DFT results

Task: estimate the PET-OMat-S (machine-learned potential) result for Sn₃Al₃Rh₄Ir₂ (#47) (remark: without LO-TO splitting).
Answer: ω_max(Γ) 325 cm^-1

Task: estimate the PET-OMAD-S (machine-learned potential) result for a freestanding sheet of indium monotelluride.
Answer: mean in-plane stiffness (2D Young's modulus) 40.70 N/m

Q: What does PBEsol+D3(BJ) give for Cd3Mg2STe4 (Cm)?
A: The me* is 0.12 m0.

Q: What does HSE06 hybrid DFT give for Fe₂NbZr₃ (#123)?
A: The cell volume per atom is 17.4 Å^3/atom.

As measured, NbB2 (P6/mmm) has a density of 6.9 g/cm³ and a = 3.11, c = 3.27 Å (C32 (AlB2 type)).
Task: estimate the r2SCAN meta-GGA result for hexagonal niobium diboride.
Answer: crystal density 6.866 g/cm^3, average distance from each atom to its closest neighbor 2.008 Å, unit-cell edge length a 3.101 Å, lattice parameter c 3.325 Å and average of the 12 shortest interatomic distances from the Nb site 2.443 Å

Q: What does PET-OMat-S (machine-learned potential) give for BiSrCs (#129)?
A: The bulk modulus B0 is 13 GPa.

Task: estimate the r2SCAN meta-GGA result for CuLa₂N₃ (#71).
Answer: unit-cell edge length a 3.647 Å, cell parameter along the b axis 3.925 Å, lattice parameter c 12.61 Å, crystal density 7.056 g/cm^3, average distance from each atom to its closest neighbor 2.138 Å and shortest Cu–neighbor distance in the first coordination shell 1.962 Å

Task: estimate the DFT (PBEsol) result for LaNa2BiS4 (P2/m) (on the lattice of LaAg2BiS4).
Answer: computed minimum direct energy gap 2.045 eV

Task: estimate the OFR2 result for Sn₂NbSSe₅ (#156) (at a pressure of 3 GPa).
Answer: computed energy gap 0.00 eV

Task: estimate the MS0 result for Ni₃Co₄Ru (#47).
Answer: total magnetic moment per atom 1.18 μB per atom

Q: What does HSE06 hybrid DFT give for AlSiO₃ (#162) ((0001)-plane biaxial strain: +1%)?
A: The unit-cell edge length a is 4.757 Å, the lattice parameter c is 5.553 Å, the crystal density is 3.146 g/cm^3, the average distance from each atom to its closest neighbor is 1.713 Å, the shortest O–neighbor distance in the first coordination shell is 1.666 Å and the maximum first-shell O–neighbour separation r_max is 1.666 Å.

Q: What does PET-OMat-S (machine-learned potential) give for Nb3V5Pd (Imm2)?
A: The E_f is -0.03 eV/atom.